Calculated properties

Formula, Space group, System, Functional, Surface formation energy [J m-2]
orthorhombic BiInO3(001), No. 62, "outermost layer 2 O, subsurface O", r2SCAN, 0.91